{"formula": "thermal Ir ALD on Ir(211) with (EtCp)Ir(COD) as the precursor and H2O as the co-reactant", "case": "doses: 10 Pa for 2 s then 100 Pa for 10 s, with 5 s purges, cod: 1,5-cyclooctadiene", "xc": "a mean-field microkinetic model on r2SCAN+rVV10//rev-vdW-DF2 (worse than guessing on published processes)", "remark": "this model missed its lab check; every site acts as a step edge in the model; the precursor already loosens a ligand as it lands; the model has no sink for the precursor's carbon, so any that stays limits growth; self-limited growth", "net Ir growth per cycle (400 °C) [atoms/nm²]": 1.4}